Calculated properties

| crystal | space group | functional | result | lab value |
|---|---|---|---|---|
| trigonal WHfCaO6 | P-31c, trigonal | DFT (r2SCAN) | band-gap shift per unit pressure 10.2 meV/GPa; computed dE_g/d ln V -0.96 eV; computed dE_g^dir/d ln V -0.39 eV; B 94.7 GPa | - |
| Mg2PN3 | Cmc21 | DFT (r2SCAN) | band-gap shift per unit pressure 50.8 meV/GPa; computed dE_g/d ln V -8.09 eV; computed dE_g^dir/d ln V -2.76 eV; B 159 GPa | - |
| tetragonal Ba2YCu3O6 | P4/mmm | DFT (r2SCAN) | band-gap shift per unit pressure 53.0 meV/GPa; computed dE_g/d ln V -5.08 eV; computed dE_g^dir/d ln V -6.39 eV; slope of ln(magnetic moment) vs. ln(volume) -0.05; B 95.8 GPa | bulk modulus 125 GPa (tetragonal, high-pressure X-ray diffraction) |
| trigonal SnAlO3 | P-31m, trigonal | DFT (r2SCAN) | band-gap shift per unit pressure 85.2 meV/GPa; computed dE_g/d ln V -9.70 eV; computed dE_g^dir/d ln V -9.70 eV; B 114 GPa | - |
| monoclinic CrTi2P3O12 | C2/c, monoclinic | r2SCAN+U | band-gap shift per unit pressure -2.4 meV/GPa; computed dE_g/d ln V 0.33 eV; computed dE_g^dir/d ln V 0.33 eV; slope of ln(magnetic moment) vs. ln(volume) 0.25; B 138 GPa | - |
| monoclinic Ag2N11H3 | P21/c, monoclinic | DFT (r2SCAN) | band-gap shift per unit pressure -106 meV/GPa; computed dE_g/d ln V 2.07 eV; computed dE_g^dir/d ln V 1.84 eV; B 19.5 GPa | - |
| β-TeO2 | Pbca | r2SCAN+rVV10 | band-gap shift per unit pressure -51.5 meV/GPa; computed dE_g/d ln V 1.84 eV; computed dE_g^dir/d ln V 1.84 eV; B 35.8 GPa | bulk modulus 51.3 GPa (orthorhombic) |
| orthorhombic WBi2O6 | Cmc21, orthorhombic | DFT (r2SCAN) | band-gap shift per unit pressure -74.3 meV/GPa; computed dE_g/d ln V 4.08 eV; computed dE_g^dir/d ln V 3.82 eV; B 54.8 GPa | - |
| alluaudite-type NaCo3H2P3O12 | - | r2SCAN+U | band-gap shift per unit pressure 10.4 meV/GPa; computed dE_g/d ln V -1.17 eV; computed dE_g^dir/d ln V -0.98 eV; slope of ln(magnetic moment) vs. ln(volume) 0.01; B 113 GPa | - |
| Sr2InZrS5 | Cmc21 | DFT (r2SCAN) | band-gap shift per unit pressure -1.3 meV/GPa; computed dE_g/d ln V 0.06 eV; computed dE_g^dir/d ln V 0.10 eV; B 47.8 GPa | - |
| tetragonal InHg2AgS4 | I-42m, tetragonal | r2SCAN+rVV10 | band-gap shift per unit pressure 20.1 meV/GPa; computed dE_g/d ln V -1.26 eV; computed dE_g^dir/d ln V -1.26 eV; B 62.4 GPa | - |
| cubic Ni2SiO4 | Fd-3m, cubic | r2SCAN+U | band-gap shift per unit pressure 7.0 meV/GPa; computed dE_g/d ln V -1.57 eV; computed dE_g^dir/d ln V -1.47 eV; slope of ln(magnetic moment) vs. ln(volume) 0.04; B 225 GPa | bulk modulus 214 GPa (spinel (γ), 298 K, isothermal, K0' set to 4.0, X-ray diffraction) |